Within r2SCAN, a Ga_N center in MoN (Pnma) (remark: not checked against measurements; the perfect host can distort, which makes this less sure) is found to have a heat of solution of gallium (references: bulk Ga, N2) of 5.64 eV.
Within PBEsol + Landauer transport, F at the symmetric tilt GB in hcp Ru with boundary plane (11-22) and tilt axis [1-100] (sitting substitutionally on Ru positions, solute excess counted as 4.23 solute atoms per nm²) (remark: the same calculation in r2SCAN missed its lab check on pure metals' clean boundaries; may not be converged) is found to have a solute-induced increase in specific grain boundary resistance of 0.29 fΩ m², a RA of 0.684 fΩ m², a 1 − T̄ (T̄ = mean electron transmission probability) of 53.3 % and a Landauer–Büttiker conductance per unit area of 0.7792 ×10¹⁵ S/m².
Within HISS, a Sn_Zn center in ZnTe (F-43m) (μ_tot(q = +1) = 1 μB, μ_tot(q = 0) = 0 μB) (remark: such values missed their lab check) is found to have a full width at half maximum of the emission band at 0 K for electron capture at charge +1 of 0.17 eV and an emission bandwidth at 0 K for hole capture by a center of charge 0 of 0.15 eV.
Interstitial Br in Ni (Fm-3m) (ferromagnetic, another low site, Br next to 7 Ni, 1.52 Å from the nearest ideal Ni site) was studied in r2SCAN on rescaled RPBE geometries (remark: not checked against measurements; the small cell strains the interstitial, raising its energy; this functional tends to overestimate metals' moments), where its relative energy above the RPBE most stable site (Br next to 6 Ni, host Ni displaced off the lattice sites), without zero-point energy equals 0.16 eV.
Within HSE06 on r2SCAN geometries, a Ga atom (bonded to 4 O; 3.40 Å from the defect) (the lower in coupling of 2 such) at an O vacancy (charge +2; the missing O was bonded to 1 In, 1 Ga and 1 Zn; nearest metals Ga at 1.9 Å, Zn at 2.1 Å, In at 3.0 Å, In at 3.1 Å and In at 3.4 Å) in amorphous In-Ga-Zn oxide (In:Ga:Zn = 1:2:1) (remark: such values missed their lab check; a learned potential made the glass; the structure isn't a minimum in HSE06; includes a lasting rearrangement of the glass) is found to have a ⁷¹Ga NMR quadrupolar coupling parameter C_Q of -10.2 MHz.
Within r2SCAN+rVV10, vacancy-compensated In-doped Pca2₁ ZrO2, In on 6.25% of cation sites and vacancies on 1.56% of O sites ((001) film, -2% biaxial strain, Zr30In2O63 SQS cell, homogeneous polarization switching with polar and spacer layers interchanged) (remark: this method missed its lab check; real films switch at far lower fields) is found to have an intrinsic coercive field for forward switching, from the steepest slope of the energy path of 8.3 MV/cm and an intrinsic E_c from the steepest slope of the path (backward) of 7.5 MV/cm.
Within PBEsol ΔSCF on r2SCAN+rVV10 geometries, a C atom (in CH3O; bonded to 3 H and O) of the adsorbed product of the step MeOH → OMe* + H* (MeOH dissociates at a bond to H) on clean rutile TiO2(110) (at a coverage of 0.87/nm²) (remark: not checked against measurements; the product may have lower forms) is found to have a C 1s ΔBE vs. C bonded to 3 H and O in MeOH gas of -0.64 eV.
the aqueous conversion of [Sc(C10H12N2O8)(H2O)]⁻ (distorted pentagonal bipyramidal, singlet, ligand bound by 2 amine N and 4 carboxyl O) to [Sc(C10H12N2O8)(H2O)2]⁻ (dodecahedral, singlet, ligand bound by 2 amine N and 4 carboxyl O) (balanced by liquid water; ligand, in any protonation state: ethylenediaminetetraacetate) was studied in ωB97M-V/SMD//B3LYP-D4 with no outer waters (remark: not checked against measurements), where its Gibbs energy change under standard-state conditions at 25 °C equals 5.7 kJ mol⁻¹.
An Ir_Ge center in Ge-I (ground-state configuration in each charge state) was studied in r2SCAN, where its (0/+) charge transition level above the VBM equals 0.26 eV, its pressure coefficient of ε(+1/0) − E_V equals 0 meV/GPa and its pressure coefficient of E_C − ε(+1/0) equals 47 meV/GPa.
Within transition-state theory on HSE06-D3(BJ)//r2SCAN+rVV10, the etch step NF3(g) → F (on 1 C) + NF2 (near the surface, with no covalent bond to it) (NF3 breaking its N-F bond) on bare 2×1-reconstructed diamond(100) with symmetric dimers (simulation box with 1.01 nm² in-plane area) (remark: not checked against measurements; r2SCAN+rVV10's magnetism here may be an artefact) is found to have a decadic logarithm of the barrier-crossing frequency per vacant site in s⁻¹ from the gas at 1 Torr and 25 °C of -7.1, a decadic logarithm of the barrier-crossing frequency per vacant site in s⁻¹ from the gas at 1 Torr and 250 °C of -2.9, a decadic logarithm of the barrier-crossing frequency per vacant site in s⁻¹ from the gas at 1 Torr and 600 °C of -0.5 and a log base 10 of the per-second reaction rate constant of the adsorbed species at 25 °C of 1.9.
Within HISS, H interstitial in amorphous In-W-O (In:W = 5:1) (site-averaged, Fermi level at the conduction band minimum (n-type limit), ½H2 reference) (remark: a learned potential made the glass; not checked against measurements; single trapped electrons weren't searched, and may be lower in hybrids) is found to have an E_f (q = +1) of -0.30 eV, an E_f (q = -1) of -0.08 eV and a formation energy of the defect with charge -1 (non-hydride configurations excluded at charge -1) of 0.61 eV.
the dissociation of adsorbed MoOI3 into adsorbed MoOI2 and I on Mo/Si-terminated tetragonal MoSi2(110) was studied in harmonic transition-state theory on RPBE//rev-vdW-DF2, where its log10 of the forward rate constant in s⁻¹ at 200 °C equals 10.2, its log10 of the forward rate constant in s⁻¹ at 300 °C equals 10.6, its log10 of the forward rate constant in s⁻¹ at 400 °C equals 10.9 and its log10(k_rev/s⁻¹) at 300 °C, per site at unit coverages equals 12.2.
Within LAK on r2SCAN geometries, a Ga atom (bonded to 4 O and 1 H; to 4 O without the defect; 1.76 Å from the defect) at interstitial H (charge -1; as H on metal; nearest metals Zn at 1.7 Å, Ga at 1.8 Å, Zn at 2.6 Å, Ga at 2.7 Å and Zn at 2.7 Å) in amorphous Ga-Zn oxide (Ga:Zn = 1:1) (remark: such values missed their lab check; a learned potential made the glass; usually not the lowest form at this charge) is found to have a ⁷¹Ga NMR quadrupolar coupling parameter C_Q of -19.3 MHz.
Within ωB97M-V/SMD//B3LYP-D4, the bond-cleaving attack of F⁻ in water on the Nb–N bond of NbO(OH)2-NHNbO(OH)2 (a model cluster for an oxidized Nb nitride surface) (3 extra explicit H2O, [etchant] = 1 M, incoming ligand coordinates to the metal first) (remark: this method missed its lab check; the metal has fewer neighbors than in many solids, so may react far more easily than its film; the metal may hold too few waters; ωB97M-V's barriers on metals are below measured ones; forms with a further bridge, which can be much lower, were left out) is found to have a largest free energy barrier at 25 °C measured from the reactants or any preceding minimum of 24.5 kJ mol⁻¹ and a log10(k_Eyring/s⁻¹) per bond at 25 °C with 1 mol/L etchant of 8.5.
Within r2SCAN-D4/SMD//B3LYP-D4, the cluster-model (Si10, H-capped, (111)-like) corner SiH-Si bond under oxidation by H2O2 with HF in aqueous solution (microsolvated by 3 additional waters, 1 M etchant with its components preassociated, oxidation in a single step) (remark: this method missed its lab check; the change with temperature is unreliable) is found to have a log₁₀(k_TST/s⁻¹) per bond (80 °C, [preassociated etchant] = 1 M) of -1.1.
Within r2SCAN ΔSCF, a Be_Ga-N_As pair in zinc-blende GaAs (F-43m) (charge -1, atom: Be with 1 N at 1.77 Å and 3 As at 2.43 to 2.44 Å, part of the defect) (remark: such values missed their lab check, which had only other elements; one k-point can split like atoms by about 0.3 eV) is found to have a Be 1s core-level binding energy shift relative to substitutional Be on the Ga site in charge state -1 of 0.84 eV.
An ordered monolayer of the amine C12H27N (R-NH2 → RNH2*, R = dodecyl) on uncoated MgO(100) substrate (coverage 3.25 molecules nm⁻², 2 per surface cell) was studied in rev-vdW-DF2 (remark: not checked against measurements), where its SAM formation energy per molecule vs the unfunctionalized surface and gas-phase precursor (negative if exothermic) equals -1.53 eV and its reaction energy per unit area relative to the uncoated surface and gas-phase molecules (negative = favorable) equals -5.0 eV/nm².
Within HSE06, an Ir_Si center in β-SiC (3C polytype, charge 0, spin 1/2, about Cs symmetry, nucleus: C with 4 Si at 1.88 to 1.89 Å, 4.77 Å from the atom with the most spin, mean of 2 alike, the highest in isotropic coupling's size of 4 such) (remark: probably depends on the cell's size) is found to have a ¹³C Fermi contact term a of 15.5 MHz, a ¹³C anisotropic hyperfine parameter b (A∥ = a + 2b) of 0.88 MHz, a local spin population from Voronoi analysis of 0.010 electrons, a s contribution to the site's PAW-sphere spin magnetisation of 0.002 electrons and a net p-electron spin within the atom's projector augmented-wave sphere of 0.004 electrons.
An N atom (bonded to 1 N at 1.61 Å and 2 Si at 1.69 to 1.78 Å; 0.0 Å from the defect's centre; 3.6 Å into the amorphous Si3N4 from the interface at the Ga face (0001) of GaN) at an N dangling bond (backed by two Si) (charge +1; 3.6 Å into the amorphous Si3N4 from the interface at the Ga face (0001) of GaN) in a stack of Si3N4/GaN (polar faces) was studied in HSE06 ΔSCF (remark: atoms' shifts narrowly missed their lab check; one small model of the interface), where its N 1s BE shift vs. the same atom without the defect equals 1.31 eV.
An O atom (bonded to H and C; donating an H bond to O) of intact adsorbed hexafluoroacetylacetone (enol) on amorphous Si2N2O with surface densities of 1.7 NH2, 3.4 OH and 3.4 NH per nm² (at a coverage of 0.85/nm²) was studied in r2SCAN ΔSCF on r2SCAN+rVV10 geometries (remark: not checked against measurements; one small patch, and a learned potential made the glass; the surface is metastable, as it has a lower form; at best metastable, as a reacted form is lower), where its O 1s XPS chemical shift vs. O bonded to H and C in gaseous hexafluoroacetylacetone equals -2.64 eV, its initial-state part of the O 1s shift (relative to O bonded to H and C in gaseous Hhfac) equals -1.73 eV and its final-state (screening) part of the O 1s shift (relative to O bonded to H and C in gaseous Hhfac) equals -0.91 eV.
cleavage of hydrogen from surface-bound Ni(CH2CHCH2), with Ni(CH2CHCH) and H both staying adsorbed, on Ni2Al3(10-11) terminated by aluminum was studied in RPBE//rev-vdW-DF2, where its E_TS − E_IS, with the adsorbed reactant as initial state equals 1.17 eV.
Within rev-vdW-DF2, an ordered monolayer of the thiol C6H6S (R-SH → RS* + ½ H2, R = phenyl) on bare β-Mo2N(001) (3.69 molecules per nm², 2 per cell) (remark: this kind of calculation missed its lab check; r2SCAN+rVV10's magnetism here may be an artefact; such tilts were far too large; a ring has leant over, and binds through its carbons) is found to have a mean tilt angle θ of the tails relative to the surface normal of 38.5 deg.
Sr4Hf3O10 in the Ruddlesden-Popper structure (-2% biaxially strained (001) film, P21/c structure, axes as in the high-symmetry RP parent cell, a ≤ b) was studied in PBEsol (remark: the same calculation in PBEsol on the r2SCAN+rVV10 structure missed its lab check; the Ruddlesden-Popper cell can't hold tilts that may lower it), where its optical dielectric constant along the a axis equals 4.28, its b-axis optical permittivity equals 4.28 and its high-frequency dielectric constant along c equals 4.33.
non-polar orthorhombic (Pbcn) Hf0.75Zr0.25O2 with Ga on 6.25% of the cation sites and compensating vacancies on 1.56% of the O sites (stress-free, one quasi-random Hf23Zr7Ga2O63 cell) was studied in r2SCAN (remark: not checked against measurements), where its relative energy (polar Pca2_1 phase = 0) equals 30.9 meV per formula unit.
Within HSE06, a N_i center in monoclinic ZrO2 (overall spin moment 0 μB when the defect charge is +1, 1 μB when it is 0, metastable arrangement when it is +1) (remark: one charge is never the lowest (negative U)) is found to have a (0/+) charge transition level above the VBM of 2.49 eV and a (0/+) charge transition level below the CBM of 2.80 eV.
A surface Cu atom (bonded to 12 Cu, and to N of the adsorbate; 1.7 Å below the adsorbate-free surface's top heavy atom) beside adsorbed atomic N on bare (100)-oriented copper surface (at a coverage of 0.99/nm²) was studied in r2SCAN ΔSCF on r2SCAN+rVV10 geometries, where its Cu 2p3/2 binding energy (referenced to the Fermi level, calibrated to one measured line) equals 932.69 eV, its Cu 2p3/2 CLS relative to the substrate component equals -0.11 eV, its initial-state contribution to the substrate-referenced copper 2p3/2 binding-energy shift equals -0.13 eV and its Cu 2p3/2 final-state shift vs. the substrate line equals 0.02 eV.
Within CCSD(T) with measured sublimation enthalpies, the reaction MoH2Cp2(g) + 2/3 H2(g) → Mo(s) + 10/3 CH3CCH(g) is found to have an enthalpy change of the reaction at 298 K of 3.59 eV.
NH2 adsorbed on Ir(111) with a precoverage of 1.9 CH2CHCH2 nm⁻² (slab area 1.03 × 10⁻¹⁴ cm² per cell) was studied in RPBE//rev-vdW-DF2 (remark: the same calculation in rev-vdW-DF2 missed its lab check on clean surfaces), where its formation energy (reference species: NH3(g), H2(g)) equals 0.28 eV and its weakening of adsorption relative to the clean surface (positive if weaker) equals 0.20 eV.
Within RPBE//r2SCAN+rVV10, the ligand transfer F* + Al(CH3)3 → CH3* + AlF(CH3)2, which hands CH3 to a top Zr atom (originally bonded to 6 F; already with 1 CH3 in place of as many F) on β-ZrF4 (100) facet (periodic surface cell, 1.54 nm² in area) (remark: not checked against measurements) is found to have a lowest bound-state energy found, referenced to the separated reactants of 0.17 eV.
WF6(ads) → WF5(ads) + F(ads) on WSi2(112) (tetragonal, Si termination, H precoverage 7.2 nm⁻²) (slab area 1.24 × 10⁻¹⁴ cm² per cell) was studied in RPBE//rev-vdW-DF2 (remark: the layer rearranges into a higher form than its reference, and a lower one may exist; any barrier to entering the layer is left out; only an estimate, as no saddle converged), where its apparent activation barrier, referenced to the gas-phase reactant equals 0.68 eV.
The etch step (*Si)3Si(OH) + HF(g) + H2O(g) → (*Si)2SiF(OH) + *SiH + H2O(g) (HF breaking the Si-Si back bond, with H2O as the proton's relay) on Si(111), with one OH on each top Si atom (1.15 nm² cell) was studied in transition-state theory on r2SCAN+rVV10 (remark: this method missed its lab check on barriers; a higher saddle may lie on the way), where its log base 10 of the per-second reaction rate constant of the adsorbed species at 25 °C equals -18.3, its log base 10 of the per-second reaction rate constant of the adsorbed species at 250 °C equals -4.9 and its log base 10 of the per-second reaction rate constant of the adsorbed species at 600 °C equals 2.2.
Within HSE06 on r2SCAN geometries, an extra Ni atom in organosilicate glass (SiCOH) with one methyl group to each Si (mean over cells' lowest sites) (remark: not checked against measurements; the glass is a bond-switching model) is found to have a (+/2+) charge transition level above the VBM of 1.26 eV, a (0/+) charge transition level above the VBM of 4.30 eV and a (-/0) charge transition level above the VBM of 5.23 eV.